Computed values

Calculations on lead manganese bismuth oxide (Pb$_{3}$MnBi$_{2}$O$_{9}$) (P$\bar{3}$m1, No. 164) with HSEsol yield an average DOS within approximately ±0.4 eV of the Fermi level of 0.069 states/eV per atom, a spin polarization near E$_{F}$ of 11.04 % and a maximum spin magnetic moment on a single atom of 3.019 μ_B.
With vdW-DF2, we obtain for Ta2Ir5RuGe4 (I4/mmm) an average DOS within approximately ±0.4 eV of the Fermi level of 0.461 states/eV per atom.